First-principles data

formula, space group, case, method, remark, result
cubic BAs, -, "silicon–vacancy defect pair (Si_As–V_B), charge -2, atom: As with 3 B at 2.06 to 2.10 Å, 2.0 Å from the defect", PBEsol ΔSCF on r2SCAN geometries, such values missed their lab check; one k-point can split like atoms by about 0.3 eV, "EB(As 3d) − EB(As 3d, perfect crystal) -1.93 eV"
H interstitial in amorphous In-Sc-O (In:Sc = 5:1), -, -, HSE06 (relaxed in HSE06), a learned potential made the glass; not checked against measurements; the RPA puts such levels lower in energy, intersite standard deviation of the (+1/-1) level position (hydride centres only in the -1 state) 0.17 eV
tetragonal SrTiO3, I4/mcm, "Mn on Ti's site, charge 0, spin 3/2, about C1 symmetry, nucleus: Ti with 6 O at 1.87 to 2.04 Å, 3.87 Å from the atom with the most spin, mean of 3 alike", DFT-HSE06, some of the distortion may be the host's own; its structure isn't quite that of the measured centre, site spin magnetisation (Voronoi-cell integration) 0.000 electrons; s-projected spin magnetization within the atom's PAW sphere -0.001 electrons; PAW-sphere p spin population of the atom -0.001 electrons
isolated Mg_ad on H:Ge(100)-(2×1) (one Ge–H bond per dimer atom), -, -, transition-state theory on HSE06//r2SCAN+rVV10 with r2SCAN+rVV10's prefactor, "the same calculation in r2SCAN+rVV10 missed its lab check on barriers; only a scale, as the barrier is under 3 kT", Γ_hop per path in the easiest direction at 100 °C 2.1e+11 s⁻¹; Γ_hop per path in the easiest direction at 250 °C 4.9e+11 s⁻¹; Γ_hop per path in the easiest direction at 400 °C 7.9e+11 s⁻¹